Computed values

Within r2SCAN+U, Ca3Ni2Si4O14 (C2/c) is found to have a Si–O nearest-neighbor distance of 1.60 Å, a Ni–O nearest-neighbor distance of 1.83 Å and a Ca–O nearest-neighbor distance of 2.27 Å.
Within r2SCAN shifted to the HSE06 gap, AcZn2VN4 (I-42m) is found to have an ordinary refractive index at 589 nm of 2.91 and an index of refraction along c at a wavelength of 589 nm of 2.90.
Sr2Pd3PtGe4 (P-4m2) was studied in r2SCAN, where its width of the hyperbolic frequency range equals 0.00 eV and its average interband ε₂ between 800 and 2500 nm equals 38.
BaHg2F8 (I422) was studied in HSE06, where its maximum absolute site-projected moment within Hg spheres equals 0.35 Bohr magnetons and its maximum absolute site-projected moment within F spheres equals 0.17 Bohr magnetons.